crystal & space group & system & method & remark & result \\
\hline
RhPt & R-3m & - & PBEsol & - & formation enthalpy 0.0 eV/atom \\
Sc3Sb2AsSe3Te6 & - & sheet & PW91 & doubtful & VBM depth below vacuum 5.8 eV \\